Simulation summary

With HISS, we obtain for Pt9Pd2Au (P4/mmm, #123) a density of states N(E) averaged over approximately EF ± 0.4 eV of 0.887 states/eV per atom.
Calculations on a substitutional lead impurity at the silver site (PbAg) in RbAg2PS2Se2 (C2, #5) (substitution level 1/8) with DFT (LDA) (remark: doubtful: the moment doesn't fit the electron count, so bands are partly filled on this k-mesh) yield a calculated largest energy gap near the Fermi level of 0.865 eV and a calculated gap between the highest occupied and lowest unoccupied levels of 0.000 eV.
With DFT-r2SCAN, we obtain for the (110) face of NbPt4Pd2 (C2/m, #12) (film thickness 10.7 Å) a WF of 5.07 eV.
Calculations on a substitutional bismuth impurity at the copper site (BiCu) in rhombohedral perovskite LaCuO3 (substitution level 1/8) with OFR2 (remark: doubtful: it includes the strain energy of another functional's geometry) yield a substitution energy E_sub of 0.09 eV.
Calculations on a substitutional tantalum impurity at the zirconium site (TaZr) in Zr2RuPt3Si4 (P-4m2, #115) (substitution level 1/8) with DFT-HSE06 yield a substitution energy E_sub of 1.83 eV.
Calculations on the (110) face of Nb2Ni2GeSi (Pmc21, #26) (film thickness 9.8 Å) with DFT-r2SCAN yield a γ_surf of 2.67 J/m^2.
Calculations on ordered Sr0.8Ca0.2S (I4/mmm, #139) with DFT-PBEsol yield a calculated band-gap energy of 2.26 eV.
With DFT-PBEsol, we obtain for Mn2CoPt2Ni11 (Pmmm, #47) a density of states N(E) averaged over approximately EF ± 0.4 eV of 1.424 states/eV per atom, a near-EF spin polarization of -22.87 % and a largest local magnetic moment (spin contribution) of 3.181 Bohr magnetons.
Calculations on Sn substituting for Au in TiAu4 (C2/m) (1 in 24) with DFT-r2SCAN yield a lattice parameter a of 9.197 Å, a lattice constant b of 4.087 Å, a c of 6.464 Å, a mean dopant–neighbour distance over the 12 closest atoms of 2.931 Å and a relative change in volume per atom of 1.226 %.
With DFT (LDA), we obtain for the (010) face of InGa4As4Sb (Cm, #8) (film thickness 4.1 Å) an ionization potential (IP) of 5.23 eV.
Calculations on the (110) face of L21 MgNi2Sb (film thickness 10.8 Å) with r2SCAN+rVV10 yield a density of states N(E) averaged over approximately EF ± 0.2 eV of 0.519 states/eV per atom.
Calculations on the (110) face of SrHN (I4mm, #107) (film thickness 10.6 Å) with DFT-PBEsol yield an ionization potential (IP) of 2.40 eV.
Calculations on a substitutional vanadium impurity at the chromium site in TiCr (P63/mmc, #194) (substitution level 1/18) with DFT-r2SCAN yield a substitution energy E_sub of -0.04 eV.
Calculations on the (100) face of CdHg2SeTe2 (Cmc21, #36) (film thickness 6.7 Å) with DFT (LDA) (remark: doubtful: it includes the strain energy of another functional's geometry) yield a γ_surf of 0.31 J/m^2.
With DFT-PBEsol, we obtain for the (001) face of Co3PtNi2 (I41/amd, #141) (film thickness 5.3 Å) a nearest-neighbor distance averaged over all atoms of 2.503 Å, a height difference between the highest and lowest nuclei in the film of 3.506 Å and a min. internuclear distance of 2.501 Å.
With SG4, we obtain for an atomically thin sheet of HfSn4S9Se (Cm, #8) (1 ML) a calculated band-gap energy of 0.56 eV.
Calculations on the (110) face of HfAuCuIn (F-43m, #216) (film thickness 6.9 Å) with mTASK yield a WF of 4.04 eV.
Calculations on the (100) surface of Mn4Co3Ni (I4/mmm) (8.0 Å film) with DFT-r2SCAN yield a nearest-neighbor distance averaged over all atoms of 2.458 Å, a height difference between the highest and lowest nuclei in the film of 6.229 Å and a min. internuclear distance of 2.436 Å.
With DFT-r2SCAN, we obtain for a substitutional germanium impurity at the aluminum site (GeAl) (next to 12 Al) in AuAl7 (Fm-3m, #225) (substitution level 1/56) a substitution energy E_sub of 0.53 eV.
With PET-MAD-S 1.6 (machine-learned potential), we obtain for Sr2Ir2Si5Ge (Amm2, #38) a volume per atom of 18.6 Å³/atom.
With optB88-vdW, we obtain for a neutral germanium antisite on the carbon site (GeC) (next to 4 Ge) in ordered Sn0.5Ge2.5C (P1, #1) (32-atom supercell, referenced to the pure elements) (remark: doubtful: it includes the strain energy of another functional's geometry) a formation enthalpy of -0.72 eV.
With DFT-PBEsol, we obtain for a (100)-oriented film of In8Al (≈10 Å thick, In → Ga substitution at the outermost In sites) a density of states N(E) averaged over approximately EF ± 0.2 eV of 0.465 states/eV per atom.
With DFT-PBEsol, we obtain for the (100) face of RbCuF3 (I4/mcm, #140) (film thickness 11.8 Å) a γ_surf of 0.33 J/m^2.
Calculations on the (100) face of SrMn2C2 (I4/mmm, #139) (film thickness 5.3 Å) with DFT-r2SCAN (remark: doubtful) yield a total magnetic moment per atom of 0.65 Bohr magnetons per atom.
Calculations on the (111) face of Tl2PtCl6 (Fm-3m, #225) (film thickness 11.2 Å) with HSE12s yield an electron affinity χ of 4.53 eV.
Calculations on Cd substituting for Sb in Sn2InSbTe5 (P21) (1 in 4) with BEEF-vdW (remark: doubtful: it includes the strain energy of another functional's geometry) yield a substitution energy E_sub of 0.15 eV.
With DFT-PBEsol, we obtain for the (100) face of Hf2ZrNbN4 (I-4m2, #119) (film thickness 9.0 Å) a calculated band-gap energy of 0.00 eV.
With BEEF-vdW, we obtain for the (100) face of Sb5Se5S2 (C2/m, #12) (film thickness 19.7 Å) a density of states N(E) averaged over approximately EF ± 0.2 eV of 0.319 states/eV per atom.
Calculations on a substitutional bismuth impurity at the silicon site (BiSi) (next to 1 Ge, 4 Si and 5 W) in W3GeSi5 (Fmm2, #42) (substitution level 1/15) with DFT-PBEsol yield a density of states N(E) averaged over approximately EF ± 0.4 eV of 0.189 states/eV per atom.
Calculations on a neutral Se-on-Tl antisite in LaTlSe2 (R-3m) (28-atom cell, from the pure elements) with DFT-PBEsol yield a formation enthalpy of 3.11 eV.
With DFT-PBEsol, we obtain for PtCu4Ni2 (P-1, #2) a calculated band-gap energy of 0.00 eV.
Calculations on the (110) face of ordered Hf0.5Ti0.5Se2 (Imma, #74) (film thickness 10.3 Å) with vdW-DF-cx yield an ionization potential (IP) of 5.51 eV.